According to DFT-r2SCAN, Cs3B12H12Br in R-3m has an E(VB) − E(VB−1) of 0.00 eV.
According to DFT-r2SCAN, hexagonal-diamond Ge in P6_3/mmc has a n(Ge 4s) per atom summed over filled states of 1.3, a VBM-referenced center of mass of the occupied Ge 4s partial DOS of -9.53 eV, a n(Ge 4p) per atom summed over filled states of 2.7 and a VBM-referenced center of mass of the occupied Ge 4p partial DOS of -3.99 eV.
At the DFT-r2SCAN level, InCu3 in Pmmn shows an unscreened plasma frequency of 8.12 eV, a Fermi-surface rms average of vF of 10.6 ×10⁵ m/s, a bulk resistivity × electron mean free path of 8.26 ×10⁻¹⁶ Ω m², a ħω_p,min of 7.62 eV, a maximum plasma energy ħω_p of 8.68 eV and a ρλ along the most favorable axis of 7.61 ×10⁻¹⁶ Ω m².
According to DFT-r2SCAN, Al3FeBa in Pm-3m has an incompressibility of 57 GPa.
At the r2SCAN+rVV10 level, C10H10Cl6CoN2 in P-1 shows a total magnetic moment per atom of 0.1 μB/atom.
According to DFT-r2SCAN, V2NaSe3S in Pm has a m(S) of -0.11 Bohr magnetons.
At the r2SCAN+rVV10 level, Mg2PuSb2 in P-3m1 shows an E_f of -0.7 eV per atom.
At the r2SCAN+rVV10 level, AlAgBa4 in P4/mmm shows a mean atoms-in-molecules (AIM) charge on Ba of 0.77 e, a mean atoms-in-molecules (AIM) charge on Ag of -1.54 e and a mean atoms-in-molecules (AIM) charge on Al of -1.54 e.
According to DFT-r2SCAN, Fe2TaZr in P4/mmm has an average volume per atom of 15 Å³ per atom.
According to DFT-HSE06, In2Au9La in R-3m has a calculated band-gap energy of 0.0 eV.
According to r2SCAN+rVV10, C16H20MnN6O8 in P-1 has a minimum oxygen–hydrogen bond distance d_min of 0.97 Å, a minimum nitrogen–hydrogen bond distance d_min of 1.04 Å, a minimum carbon–hydrogen bond distance d_min of 1.08 Å, a minimum carbon–oxygen bond distance d_min of 1.26 Å, a minimum carbon–nitrogen bond distance d_min of 1.32 Å and a nearest-neighbour C–C distance of 1.37 Å.
At the r2SCAN+rVV10 level, BaSb2As in C2/m shows an average atomic basin volume of barium from Bader analysis of 28.6 Å^3, an average atomic basin volume of antimony from Bader analysis of 36.9 Å^3 and an average atomic basin volume of arsenic from Bader analysis of 28.2 Å^3.
At the DFT-r2SCAN level, Ag2BaSiS4 in I222 shows an elastic stiffness C44 of 19.2 GPa, an elastic stiffness C55 of 19.8 GPa and an elastic stiffness C66 of 26.7 GPa.
According to DFT-r2SCAN, Pd8As2P in C2/m has an E_f of -0.4 eV per atom.
At the DFT-r2SCAN level, CrY3B7 in Cmcm shows a resistivity–mean free path product along the worst axis of 203 ×10⁻¹⁶ Ω m².
According to DFT-r2SCAN, Pd3PtAg4 in Immm has a resistivity–mean free path product along the worst axis of 15.0 ×10⁻¹⁶ Ω m².